First-principles data

| compound | space group | system | method | remark | result |
|---|---|---|---|---|---|
| hexagonal Sc<sub>3</sub>Zr<sub>3</sub>FeBi<sub>2</sub> | P-62m, #189 | - | DFT-r2SCAN | - | elastic stiffness constant C<sub>33</sub> 101 GPa |
| tetragonal Y<sub>2</sub>MnO<sub>2</sub>Se<sub>2</sub> | P-4m2, #115 | - | r2SCAN + spin-orbit coupling | - | orbital moment of Mn for c-axis magnetisation 0.012 Bohr magnetons; m<sub>L</sub>(Mn) with spins along the a direction 0.016 Bohr magnetons |
| B20 iron germanide | P2<sub>1</sub>3, #198 | - | r2SCAN + spin-orbit coupling | - | orbital moment of Ge for c-axis magnetisation 0.000 Bohr magnetons; orbital magnetic moment of iron with spins along the b axis 0.059 Bohr magnetons; orbital magnetic moment of germanium with spins along the b axis -0.002 Bohr magnetons |
| monoclinic CsHgF<sub>6</sub> | C2/m, #12 | - | DFT-r2SCAN | - | V<sub>zz</sub> at the Hg nucleus 27.0 ×10²¹ V/m²; EFG asymmetry parameter η at the Hg site 0.01 |
| Sc2Mn3Ni | P63/mmc | - | DFT-r2SCAN | - | Θ<sub>CW</sub> -5.9 K |
| pyrite-type ruthenium diselenide | - | on the r2SCAN structure | G0W0@r2SCAN, plus r2SCAN's shift by spin-orbit coupling | - | computed direct gap E<sub>g</sub>^dir 0.93 eV |
| monoclinic FrCr<sub>5</sub>S<sub>8</sub> | C2/m, #12 | - | DFT-r2SCAN | - | Neel temperature 135 K; Θ<sub>CW</sub> 103 K; highest magnon speed 6.8 km/s; minimum spin-wave velocity 3.3 km/s |
| amorphous Al<sub>3</sub>NO<sub>3</sub> | - | nitrogen-on-oxygen antisite defect, mean over sites, Fermi level at the valence band's top, against N2 molecules and O2 molecules | DFT-HSE06 | this method failed its lab check in oxides; a learned potential made the glass | formation energy E^f[X^q] at q = 0 5.24 eV; formation energy E^f[X^q] at q = -1 6.80 eV |